Computed values

ωB97M-V//ωB97X-D3(BJ) run on gas-phase reaction HfCpCl3 + Si(NH2)4 → Hf(NHSi(NH2)3)Cl3 + CpH, second reactant: a molecular model of an amino group; surface modeled: silicon nitride (remark: another of the model's groups binds in the highest saddle, which may lie too low) finished: Eckart tunneling correction factor for the highest transition state at 100 °C = 2.7, Eckart tunneling correction factor for the highest transition state at 200 °C = 1.8, Eckart tunneling correction factor for the highest transition state at 300 °C = 1.5, Eckart tunneling correction factor for the highest transition state at 400 °C = 1.4
ωB97M-V//ωB97X-D3(BJ) run on gas-phase ligand exchange Rh(MeCp)(chd) + AlH3 → RhH(chd) + AlH2(MeCp), chd: 1,3-cyclohexadiene finished: Eckart tunneling correction factor for the highest transition state at 100 °C = 1, Eckart tunneling correction factor for the highest transition state at 200 °C = 1, Eckart tunneling correction factor for the highest transition state at 300 °C = 1, Eckart tunneling correction factor for the highest transition state at 400 °C = 1
ωB97M-V//ωB97X-D3(BJ) run on the gas-phase silylation Rh(CH2CHCH2)3 + SiHCl3 → Rh(CH2CHCH2)2(SiCl3) + CH3CHCH2 finished: Eckart tunneling correction factor for the highest transition state at 100 °C = 1.4, Eckart tunneling correction factor for the highest transition state at 200 °C = 1.3, Eckart tunneling correction factor for the highest transition state at 300 °C = 1.2, Eckart tunneling correction factor for the highest transition state at 400 °C = 1.1
ωB97M-V//ωB97X-D3(BJ) run on gas-phase ligand exchange between BBr3 and AlCl3 to form BBr2Cl and AlBrCl2 finished: Eckart tunneling correction factor for the highest transition state at 100 °C = 1, Eckart tunneling correction factor for the highest transition state at 200 °C = 1, Eckart tunneling correction factor for the highest transition state at 300 °C = 1, Eckart tunneling correction factor for the highest transition state at 400 °C = 1
ωB97M-V//ωB97X-D3(BJ) run on the gas-phase protolysis BBr3 + HCOOH → BBr2OCHO + HBr finished: Eckart tunneling correction factor for the highest transition state at 100 °C = 1, Eckart tunneling correction factor for the highest transition state at 200 °C = 1, Eckart tunneling correction factor for the highest transition state at 300 °C = 1, Eckart tunneling correction factor for the highest transition state at 400 °C = 1
ωB97M-V//ωB97X-D3(BJ) run on gas-phase ligand exchange between ZrCl4 and SiH2Cl2 to form ZrHCl3 and SiHCl3 finished: Eckart tunneling correction factor for the highest transition state at 100 °C = 1, Eckart tunneling correction factor for the highest transition state at 200 °C = 1, Eckart tunneling correction factor for the highest transition state at 300 °C = 1, Eckart tunneling correction factor for the highest transition state at 400 °C = 1
ωB97M-V//ωB97X-D3(BJ) run on gas-phase abstraction Ru(C6H6)(chd) + CH3 → Ru(cyclo[CH2CHCHCHCHCH])(C6H6) + CH4, chd: 1,3-cyclohexadiene finished: Eckart tunneling correction factor for the highest transition state at 100 °C = 5.3, Eckart tunneling correction factor for the highest transition state at 200 °C = 2.7, Eckart tunneling correction factor for the highest transition state at 300 °C = 1.9, Eckart tunneling correction factor for the highest transition state at 400 °C = 1.6
ωB97M-V//ωB97X-D3(BJ) run on gas-phase reaction SiCl(CH3)3 + cyclo[NHSiH2NHSiH2] → Si(CH3)3(cyclo[NSiH2NHSiH2]) + HCl, second reactant: a molecular model of a silazane ring of two Si; surface modeled: silicon nitride finished: Eckart tunneling correction factor for the highest transition state at 100 °C = 1, Eckart tunneling correction factor for the highest transition state at 200 °C = 1, Eckart tunneling correction factor for the highest transition state at 300 °C = 1, Eckart tunneling correction factor for the highest transition state at 400 °C = 1
ωB97M-V//ωB97X-D3(BJ) run on gas-phase reaction Ru(tmm)(CO)2 + Si(OH)(NH2)3 → RuH(OSi(NH2)3)(tmm)(CO)2, second reactant: a molecular model of a silanol on nitride; surface modeled: silicon nitride; tmm: trimethylenemethane finished: Eckart transmission coefficient at 100 °C for the highest-energy transition state of the singlet path = 1, Eckart transmission coefficient at 200 °C for the highest-energy transition state of the singlet path = 1, Eckart transmission coefficient at 300 °C for the highest-energy transition state of the singlet path = 1, Eckart transmission coefficient at 400 °C for the highest-energy transition state of the singlet path = 1
ωB97M-V//ωB97X-D3(BJ) run on gas-phase conversion of WBr5 to W(SiH3)Br4 via silylation by Si2H6 with release of SiH3Br finished: Eckart tunneling correction factor for the highest transition state at 100 °C = 1, Eckart tunneling correction factor for the highest transition state at 200 °C = 1, Eckart tunneling correction factor for the highest transition state at 300 °C = 1, Eckart tunneling correction factor for the highest transition state at 400 °C = 1
ωB97M-V//ωB97X-D3(BJ) run on addition channel of the gas-phase RuO4 + H2 reaction leading to RuH(O)3(OH) finished: Eckart tunneling correction factor for the highest transition state at 100 °C = 1700, Eckart tunneling correction factor for the highest transition state at 200 °C = 18, Eckart tunneling correction factor for the highest transition state at 300 °C = 5, Eckart tunneling correction factor for the highest transition state at 400 °C = 2.9
ωB97M-V//ωB97X-D3(BJ) run on gas-phase reaction Hf(CH3O)3Cp + Si(OH)(CH3)(OSiH3)2 → Hf(OSi(CH3)(OSiH3)2)(CH3O)3 + CpH, second reactant: a molecular model of a silanol beside a methyl; surface modeled: a low-k organosilicate (remark: another of the model's groups binds in the highest saddle, which may lie too low) finished: Eckart tunneling correction factor for the highest transition state at 100 °C = 2.8, Eckart tunneling correction factor for the highest transition state at 200 °C = 1.9, Eckart tunneling correction factor for the highest transition state at 300 °C = 1.6, Eckart tunneling correction factor for the highest transition state at 400 °C = 1.4
ωB97M-V//ωB97X-D3(BJ) run on gas-phase ligand exchange between MoOCl4 and Al(CH3)3 to form MoO(CH3)Cl3 and Al(CH3)2Cl finished: Eckart tunneling correction factor for the highest transition state at 100 °C = 1, Eckart tunneling correction factor for the highest transition state at 200 °C = 1, Eckart tunneling correction factor for the highest transition state at 300 °C = 1, Eckart tunneling correction factor for the highest transition state at 400 °C = 1
ωB97M-V//ωB97X-D3(BJ) run on formation of WF5 and SiCl3F from WF6 and SiCl3 via gas-phase abstraction finished: Eckart tunneling correction factor for the highest transition state at 100 °C = 1.1, Eckart tunneling correction factor for the highest transition state at 200 °C = 1.1, Eckart tunneling correction factor for the highest transition state at 300 °C = 1.1, Eckart tunneling correction factor for the highest transition state at 400 °C = 1
ωB97M-V//ωB97X-D3(BJ) run on gas-phase conversion of Si(CH3)4 to CH3Si(CH3)2SiH3 via silylation by Si2H6 with release of SiH3CH3 finished: Eckart tunneling correction factor for the highest transition state at 100 °C = 1.1, Eckart tunneling correction factor for the highest transition state at 200 °C = 1.1, Eckart tunneling correction factor for the highest transition state at 300 °C = 1, Eckart tunneling correction factor for the highest transition state at 400 °C = 1
ωB97M-V//ωB97X-D3(BJ) run on gas-phase ligand exchange between TiBr4 and BCl3 to form TiBr3Cl and BBrCl2 finished: Eckart tunneling correction factor for the highest transition state at 100 °C = 1, Eckart tunneling correction factor for the highest transition state at 200 °C = 1, Eckart tunneling correction factor for the highest transition state at 300 °C = 1, Eckart tunneling correction factor for the highest transition state at 400 °C = 1
ωB97M-V//ωB97X-D3(BJ) run on gas-phase reaction Ru(C2H5)Cp(CO) + SiH3OH → RuH(OSiH3)(C2H5)Cp(CO), second reactant: a molecular model of a lone silanol, in its smallest model; surface modeled: silica finished: Eckart tunneling correction factor for the highest transition state at 100 °C = 2.3, Eckart tunneling correction factor for the highest transition state at 200 °C = 1.7, Eckart tunneling correction factor for the highest transition state at 300 °C = 1.4, Eckart tunneling correction factor for the highest transition state at 400 °C = 1.3
ωB97M-V//ωB97X-D3(BJ) run on the gas-phase reaction Al(CH3)3 + SiH(OSiH3)3 → Al(Si(OSiH3)3)(CH3)2 + CH4, second reactant: a molecular model of a hydride; surface modeled: silica finished: Eckart tunneling correction factor for the highest transition state at 100 °C = 4.6, Eckart tunneling correction factor for the highest transition state at 200 °C = 2.3, Eckart tunneling correction factor for the highest transition state at 300 °C = 1.7, Eckart tunneling correction factor for the highest transition state at 400 °C = 1.5
ωB97M-V//ωB97X-D3(BJ) run on gas-phase conversion of BF3 to BClF2 via protonolysis by HCl with release of HF finished: Eckart tunneling correction factor for the highest transition state at 100 °C = 1.8, Eckart tunneling correction factor for the highest transition state at 200 °C = 1.4, Eckart tunneling correction factor for the highest transition state at 300 °C = 1.3, Eckart tunneling correction factor for the highest transition state at 400 °C = 1.2
ωB97M-V//ωB97X-D3(BJ) run on the gas-phase ligand exchange Rh(C2H4)2Cp + Al(CH3)3 → Rh(C2H4)2(CH3) + Al(CH3)2Cp finished: Eckart tunneling correction factor for the highest transition state at 100 °C = 1, Eckart tunneling correction factor for the highest transition state at 200 °C = 1, Eckart tunneling correction factor for the highest transition state at 300 °C = 1, Eckart tunneling correction factor for the highest transition state at 400 °C = 1
ωB97M-V//ωB97X-D3(BJ) run on gas-phase conversion of IrH(CO)4 to Ir(SiH3)(CO)4 via silylation by Si2H6 with release of SiH4 finished: Eckart tunneling correction factor for the highest transition state at 100 °C = 1.5, Eckart tunneling correction factor for the highest transition state at 200 °C = 1.3, Eckart tunneling correction factor for the highest transition state at 300 °C = 1.2, Eckart tunneling correction factor for the highest transition state at 400 °C = 1.1
ωB97M-V//ωB97X-D3(BJ) run on the gas-phase ligand exchange WH2Cp2 + AlCl3 → WHCp2Cl + AlHCl2 finished: Eckart tunneling correction factor for the highest transition state at 100 °C = 1, Eckart tunneling correction factor for the highest transition state at 200 °C = 1, Eckart tunneling correction factor for the highest transition state at 300 °C = 1, Eckart tunneling correction factor for the highest transition state at 400 °C = 1
ωB97M-V//ωB97X-D3(BJ) run on gas-phase ligand exchange between NbBr5 and Si2H6 to form NbHBr4 and SiH3SiH2Br finished: Eckart tunneling correction factor for the highest transition state at 100 °C = 1, Eckart tunneling correction factor for the highest transition state at 200 °C = 1, Eckart tunneling correction factor for the highest transition state at 300 °C = 1, Eckart tunneling correction factor for the highest transition state at 400 °C = 1
ωB97M-V//ωB97X-D3(BJ) run on the gas-phase ligand exchange RuCl2(CO)3 + BH3 → RuHCl(CO)3 + BH2Cl finished: Eckart tunneling correction factor for the highest transition state at 100 °C = 1, Eckart tunneling correction factor for the highest transition state at 200 °C = 1, Eckart tunneling correction factor for the highest transition state at 300 °C = 1, Eckart tunneling correction factor for the highest transition state at 400 °C = 1